First-principles data

## ordered AgPtAl0.5Ga0.5 (Pm)
HSE results
density of states within about 0.4 eV of the Fermi level: 0.200 states/eV per atom

## B4 In1 N4 P1 (R3m), neutral N on the P site (N_P), 40-atom host supercell
WC results
density of states within about 0.4 eV of the Fermi level: 0.136 states/eV per atom

## Al1 In1 Sc1 (P-6m2), neutral vacancy on the Al sublattice (V_Al), 36-atom host supercell
GGA-PBEsol results
density of states within about 0.4 eV of the Fermi level: 0.490 states/eV per atom

## Ge3 Sc5 (P63/mcm), Ag substituting for Sc (Ag_Sc) (15-fold site), 1 of 20 replaced
r²SCAN results
density of states within about 0.4 eV of the Fermi level: 0.582 states/eV per atom

## Ir7 Ru1 (Fm-3m), neutral vacancy on the Ru sublattice (V_Ru), 32-atom host supercell
OFR2 results
density of states within about 0.4 eV of the Fermi level: 0.932 states/eV per atom

## B2 Co3 Zr1 (R-3m), Y substituting for Zr (Y_Zr) (site 1 of 2), 1 of 6 replaced
r²SCAN results
density of states within about 0.4 eV of the Fermi level: 0.537 states/eV per atom

## TaNbW2Co12 (P3m1), neutral W vacancy (site 1 of 2), 48-atom cell
SOGGA results
density of states within about 0.4 eV of the Fermi level: 1.115 states/eV per atom
spin polarisation near the Fermi level: -16.74 %
net spin moment of the cell: 15.55 μB
largest spin moment on one atom: 1.067 μB

## Mg1 Mo1 Rh2 (P4/mmm), neutral Mg on the Mo site (Mg_Mo), 32-atom host supercell
r²SCAN results
density of states within about 0.4 eV of the Fermi level: 0.584 states/eV per atom

## Co1 Ru3 Sc2 (R-3m)
BEEF-vdW results
density of states within about 0.4 eV of the Fermi level: 1.060 states/eV per atom
spin polarisation near the Fermi level: -18.50 %
largest spin moment on one atom: 0.836 μB

## Ag1 Au1 Zr2 (P4/mmm)
HSE results
density of states within about 0.4 eV of the Fermi level: 0.901 states/eV per atom

## Ag4 Mg1 Y3 (P4/mmm)
MS-PBEl results
density of states within about 0.4 eV of the Fermi level: 0.681 states/eV per atom

## B1 Ga3 N2 P2 (P3m1), neutral vacancy on the B sublattice (V_B), 32-atom host supercell
r²SCAN results
density of states within about 0.4 eV of the Fermi level: 0.116 states/eV per atom

## Ir1 Nb2 Ta1 (P42/mmc), neutral N in an interstitial position (N_i), 32-atom host supercell
DFT-LDA results
density of states within about 0.4 eV of the Fermi level: 0.688 states/eV per atom

## Bi2Te3-type In2Te3 (R-3m), Nb substituting for In, 1 in 14
rVV10 results
density of states within about 0.4 eV of the Fermi level: 0.404 states/eV per atom

## Al4 Cd1 Ga2 La1 (P4/mmm)
GGA-PBEsol results
density of states within about 0.4 eV of the Fermi level: 0.370 states/eV per atom
shear modulus (Hill average): 36.89 GPa
Young's modulus (Hill average): 94.51 GPa
elastic constant C11: 101.8 GPa
elastic constant C12: 50.81 GPa
elastic constant C13: 53.10 GPa

## Ba2AgZn3In4 (C222), Al substituting for In (site 2 of 3), 1 in 12
GGA-PBEsol results
density of states within about 0.4 eV of the Fermi level: 0.535 states/eV per atom

## orthorhombic SrCuO2, Br substituting for O (Br_O) (3-fold site), 1 of 16 replaced
WC results
density of states within about 0.4 eV of the Fermi level: 0.195 states/eV per atom

## K2IrBr6 (Fm-3m), neutral K interstitial, 36-atom cell
HSE results
density of states within about 0.4 eV of the Fermi level: 0.578 states/eV per atom

## Pt2 Si3 (P63/mmc), Ti substituting for Si (Ti_Si) (4-fold site), 1 of 18 replaced
r²SCAN results
density of states within about 0.4 eV of the Fermi level: 0.270 states/eV per atom

## Al3 Cu1 Ni1 (R3m)
GGA-PBEsol results
density of states within about 0.4 eV of the Fermi level: 0.373 states/eV per atom

## β-MoB2 (R-3m)
TM results
density of states within about 0.4 eV of the Fermi level: 0.298 states/eV per atom

## Sn4 Sr1 (C2/c)
GGA-PBEsol results
density of states within about 0.4 eV of the Fermi level: 0.469 states/eV per atom

## Ge1 Pt2 (P31m)
MS2 results
density of states within about 0.4 eV of the Fermi level: 0.219 states/eV per atom

## GaAlNP (P-4m2), O substituting for N, 1 in 8
r²SCAN-L results
density of states within about 0.4 eV of the Fermi level: 0.065 states/eV per atom

## MnAl6 (Cmcm), Re substituting for Mn, 1 in 4
rev-vdW-DF2 results
density of states within about 0.4 eV of the Fermi level: 0.309 states/eV per atom

## FeCo3Al2 (P4/mmm)
GGA-PBEsol results
density of states within about 0.4 eV of the Fermi level: 0.491 states/eV per atom
spin polarisation near the Fermi level: -7.92 %
largest spin moment on one atom: 2.812 μB

## L12 CrPt3, Sn substituting for Cr (Sn_Cr), 1 of 8 replaced
HSE results
density of states within about 0.4 eV of the Fermi level: 0.723 states/eV per atom
spin polarisation near the Fermi level: 30.42 %
largest spin moment on one atom: 3.532 μB

## Co2 Eu1 P2 (I4/mmm), Ni substituting for Co (Ni_Co), 1 of 10 replaced
GGA-PBEsol results
density of states within about 0.4 eV of the Fermi level: 1.522 states/eV per atom
spin polarisation near the Fermi level: 60.21 %
net spin moment of the cell: 39.64 μB
largest spin moment on one atom: 6.578 μB

## Co4 Fe2 Mn1 Pd2 (P3m1)
PBEsol+SOC results
density of states within about 0.4 eV of the Fermi level: 1.148 states/eV per atom
largest spin moment on one atom: 3.006 μB
largest orbital moment on one atom, in size: 0.103 μB

## C3 N3 Ti5 V1 (Pm)
HSE results
density of states within about 0.4 eV of the Fermi level: 0.283 states/eV per atom

## Ni1 Si4 Ti1 (C2/m), neutral vacancy on the Ni sublattice (V_Ni), 36-atom host supercell
BEEF-vdW results
density of states within about 0.4 eV of the Fermi level: 0.386 states/eV per atom

## Al3 Cu1 Rh2 (P2/m)
r²SCAN results
remark: doubtful: the cells may differ in a second way, such as a distortion that only some of them made, so their differences needn't come from the stated change
density of states within about 0.4 eV of the Fermi level: 0.370 states/eV per atom